Simulation summary

## antiperovskite manganese nickel nitride (space group Pm-3m)
r2SCAN results
compression modulus: 137 GPa